transition-state theory with Eckart tunneling on PW6B95-D3(BJ)//ωB97X-D3(BJ) gives the gas-phase protolysis Si(CH3)4 + CH3C(O)OH → Si(CH3)3(OC(CH3)(O)) + CH4 (remark: the same calculation in ωB97M-V missed its lab check on rates) a log10 of the bimolecular rate constant in cm³/(molecule·s) at 100 °C (high-pressure limit) of -37.8, a log10 of the bimolecular rate constant in cm³/(molecule·s) at 200 °C (high-pressure limit) of -33.0, a log10 of the bimolecular rate constant in cm³/(molecule·s) at 300 °C (high-pressure limit) of -29.9 and a log10 of the bimolecular rate constant in cm³/(molecule·s) at 400 °C (high-pressure limit) of -27.6.
transition-state theory with Eckart tunneling on r2SCAN-D4//ωB97X-D3(BJ) predicts that the gas-phase ligand exchange Ti(N(CH3)2)2Cl2 + SiH3N(CH3)2 → Ti(N(CH3)2)3Cl + SiH3Cl (remark: not checked against measurements) has a log10 of the bimolecular rate constant in cm³/(molecule·s) at 100 °C (high-pressure limit) of -26.0, a log10 of the bimolecular rate constant in cm³/(molecule·s) at 200 °C (high-pressure limit) of -24.2, a log10 of the bimolecular rate constant in cm³/(molecule·s) at 300 °C (high-pressure limit) of -22.9 and a log10 of the bimolecular rate constant in cm³/(molecule·s) at 400 °C (high-pressure limit) of -22.0.
transition-state theory with Eckart tunneling on PW6B95-D3(BJ)//ωB97X-D3(BJ) predicts that the gas-phase protolysis MoH2(EtCp)2 + N2H4 → MoH2(NH2NH)(EtCp) + EtCpH (EtCpH: 1-ethylcyclopentadiene) (remark: the same calculation in ωB97M-V missed its lab check on rates) has a log10 of the bimolecular rate constant in cm³/(molecule·s) at 100 °C (high-pressure limit) of -37.7, a log10 of the bimolecular rate constant in cm³/(molecule·s) at 200 °C (high-pressure limit) of -33.0, a log10 of the bimolecular rate constant in cm³/(molecule·s) at 300 °C (high-pressure limit) of -29.9 and a log10 of the bimolecular rate constant in cm³/(molecule·s) at 400 °C (high-pressure limit) of -27.6.
transition-state theory with Eckart tunneling on r2SCAN-D4//ωB97X-D3(BJ) gives the protonolysis reaction TiI4 + CH3C(O)OH → Ti(CH3C(O)O)I3 + HI in the gas phase (remark: the same calculation in ωB97M-V missed its lab check on rates) a log10 of the bimolecular rate constant in cm³/(molecule·s) at 100 °C (high-pressure limit) of -16.8, a log10 of the bimolecular rate constant in cm³/(molecule·s) at 200 °C (high-pressure limit) of -16.2, a log10 of the bimolecular rate constant in cm³/(molecule·s) at 300 °C (high-pressure limit) of -15.8 and a log10 of the bimolecular rate constant in cm³/(molecule·s) at 400 °C (high-pressure limit) of -15.5.
transition-state theory with Eckart tunneling on PW6B95-D3(BJ)//ωB97X-D3(BJ) gives the reaction of Cu(dmap)2 with OH in the gas phase to form Cu(CH3N(CH3)CH2C(CH3)O)(dmap) + H2O (dmap: 1-dimethylamino-2-propoxide) (remark: not checked against measurements; spin-contaminated; overstated, as the saddle lies below the reactants) a log10 of the bimolecular rate constant in cm³/(molecule·s) at 100 °C (high-pressure limit) of -9.3, a log10 of the bimolecular rate constant in cm³/(molecule·s) at 200 °C (high-pressure limit) of -9.3, a log10 of the bimolecular rate constant in cm³/(molecule·s) at 300 °C (high-pressure limit) of -9.5 and a log10 of the bimolecular rate constant in cm³/(molecule·s) at 400 °C (high-pressure limit) of -9.9.
transition-state theory with Eckart tunneling on r2SCAN-D4//ωB97X-D3(BJ) gives the gas-phase abstraction MoH2(EtCp)2 + H → MoH2(cyclo[C(CHCH3)CHCHCHCH])(EtCp) + H2 (remark: not checked against measurements) a log10 of the bimolecular rate constant in cm³/(molecule·s) at 100 °C (high-pressure limit) of -10.6, a log10 of the bimolecular rate constant in cm³/(molecule·s) at 200 °C (high-pressure limit) of -10.6, a log10 of the bimolecular rate constant in cm³/(molecule·s) at 300 °C (high-pressure limit) of -10.6 and a log10 of the bimolecular rate constant in cm³/(molecule·s) at 400 °C (high-pressure limit) of -10.5.
transition-state theory with Eckart tunneling on PW6B95-D3(BJ)//ωB97X-D3(BJ) predicts that the gas-phase oxidative addition Pt(CH3)2(CO)2 + SiH2Cl2 → Pt(SiH2Cl)(CH3)2Cl(CO)2 (remark: the same calculation in ωB97M-V missed its lab check on rates; part of the path wasn't followed, so the barrier may be higher; may be far slower at low pressure) has a log10 of the bimolecular rate constant in cm³/(molecule·s) at 100 °C (high-pressure limit) of -38.1, a log10 of the bimolecular rate constant in cm³/(molecule·s) at 200 °C (high-pressure limit) of -33.3, a log10 of the bimolecular rate constant in cm³/(molecule·s) at 300 °C (high-pressure limit) of -30.2 and a log10 of the bimolecular rate constant in cm³/(molecule·s) at 400 °C (high-pressure limit) of -27.9.
transition-state theory with Eckart tunneling on ωB97M-V//ωB97X-D3(BJ) gives the gas-phase protolysis Pt(CH3)2(cod) + PH3 → Pt(CH3)(PH2)(cod) + CH4 (cod: 1,5-cyclooctadiene) (remark: this method missed its lab check on rates) a log10 of the bimolecular rate constant in cm³/(molecule·s) at 100 °C (high-pressure limit) of -28.8, a log10 of the bimolecular rate constant in cm³/(molecule·s) at 200 °C (high-pressure limit) of -25.8, a log10 of the bimolecular rate constant in cm³/(molecule·s) at 300 °C (high-pressure limit) of -23.8 and a log10 of the bimolecular rate constant in cm³/(molecule·s) at 400 °C (high-pressure limit) of -22.3.
transition-state theory with Eckart tunneling on PBE0-D3(BJ)//ωB97X-D3(BJ) predicts that the gas-phase abstraction Ni(EtCp)2 + CH3 → Ni(cyclo[C(CHCH3)CHCHCHCH])(EtCp) + CH4 (remark: not checked against measurements; spin-contaminated; part of the path wasn't followed, so the barrier may be higher) has a log10 of the bimolecular rate constant in cm³/(molecule·s) at 100 °C (high-pressure limit) of -14.9, a log10 of the bimolecular rate constant in cm³/(molecule·s) at 200 °C (high-pressure limit) of -14.6, a log10 of the bimolecular rate constant in cm³/(molecule·s) at 300 °C (high-pressure limit) of -14.4 and a log10 of the bimolecular rate constant in cm³/(molecule·s) at 400 °C (high-pressure limit) of -14.2.
transition-state theory with Eckart tunneling on ωB97M-V//ωB97X-D3(BJ) gives the homogeneous gas-phase protolytic reaction between BBr3 and PH3 producing BBr2PH2 and HBr (remark: this method missed its lab check on rates) a log10 of the bimolecular rate constant in cm³/(molecule·s) at 100 °C (high-pressure limit) of -29.1, a log10 of the bimolecular rate constant in cm³/(molecule·s) at 200 °C (high-pressure limit) of -25.7, a log10 of the bimolecular rate constant in cm³/(molecule·s) at 300 °C (high-pressure limit) of -23.4 and a log10 of the bimolecular rate constant in cm³/(molecule·s) at 400 °C (high-pressure limit) of -21.8.
transition-state theory with Eckart tunneling on ωB97M-V//ωB97X-D3(BJ) gives the gas-phase protolysis TaHCp2(OH)2 + H2O → TaCp2(OH)3 + H2 (remark: this method missed its lab check on rates) a log10 of the bimolecular rate constant in cm³/(molecule·s) at 100 °C (high-pressure limit) of -24.0, a log10 of the bimolecular rate constant in cm³/(molecule·s) at 200 °C (high-pressure limit) of -21.8, a log10 of the bimolecular rate constant in cm³/(molecule·s) at 300 °C (high-pressure limit) of -20.3 and a log10 of the bimolecular rate constant in cm³/(molecule·s) at 400 °C (high-pressure limit) of -19.2.
transition-state theory with Eckart tunneling on CCSD(T)//ωB97X-D3(BJ) predicts that the bimolecular oxidative-addition reaction between IrCl3(g) and CH3CH2I(g) producing Ir(C2H5)Cl3I(g) (remark: the same calculation in ωB97M-V missed its lab check on rates; part of the path wasn't followed, so the barrier may be higher; needs a change of spin, so may be far slower; another path, which needs no crossing of spins, may set the rate; overstated, as the saddle lies below the reactants; may be far slower at low pressure; strong spin-orbit coupling is left out; backside and radical paths weren't searched; its basis overbinds saddles with such heavy atoms, so the barrier is probably too low) has a log10(k∞/cm³ molecule⁻¹ s⁻¹) at 100 °C on the singlet surface of -11.2, a log10(k∞/cm³ molecule⁻¹ s⁻¹) at 200 °C on the singlet surface of -12.2, a log10(k∞/cm³ molecule⁻¹ s⁻¹) at 300 °C on the singlet surface of -12.8 and a log10(k∞/cm³ molecule⁻¹ s⁻¹) at 400 °C on the singlet surface of -13.2.